Calculated properties

Cs4 Cu1 K2 O8 Si2 (P4$_{2}$/mnm, No. 136)
functional: r²SCAN
computed direct band gap: 2.33 eV
computed E$_{g}$^SOC: 1.60 eV

ordered CaSn$_{0.9375}$Si$_{0.0625}$O$_{3}$ (P-1, No. 2)
functional: r²SCANh
ρ$_{calc}$: 5.54 g/cc
energy above the lowest-energy combination of other phases: 26 meV per atom

KCu2S3 (P21/c)
functional: HSEsol
ΔH$_{f}$: -0.52 eV/atom

Ba1 Mg2 O3 (Cmc2$_{1}$, No. 36)
functional: HSE06 with spin-orbit coupling where it matters, over all directions
conduction-band effective mass: 0.38 mₑ

C1 N1 Na1 S1 (Pnma, No. 62)
functional: r²SCAN
modulus of rigidity (G): 8 GPa
elastic modulus (E): 21 GPa

(221)-oriented B1 Ga1 Ta4 surface (P4/mcc, No. 124)
functional: r²SCAN
specific surface energy: 3.13 J m⁻²

As10 Br18 Hg19 (P-1, No. 2), neutral vacancy on the Br sublattice, Br-rich growth conditions
functional: r²SCAN+rVV10
defect formation energy: 1.74 eV

(0001)-oriented Bi1 Cd1 Sb1 Sn1 surface (R3m, No. 160)
functional: RPBE
remark: relaxed again to a volume 10% larger than its try's
RPBE adsorption energy of CO: -0.01 eV
RPBE adsorption energy of COOH: 0.16 eV
E$_{ads}$(CO) − E$_{ads}$(COOH) (RPBE): -0.17 eV

Cd1 Mg8 Te12 Zn3 (P1, No. 1)
functional: r²SCAN+rVV10
cell volume per atom: 32.1 Å3/atom

SrSc4O6 (Cmcm)
functional: r²SCAN
cell volume per atom: 12.1 Å3/atom

Fe1 Ni8 (C2/m, No. 12)
functional: r²SCAN
ΔH$_{f}$: -0.05 eV/atom

ZrBe2 (P6/mmm)
functional: r²SCAN+rVV10
net magnetization: 0.00 Bohr magnetons per atom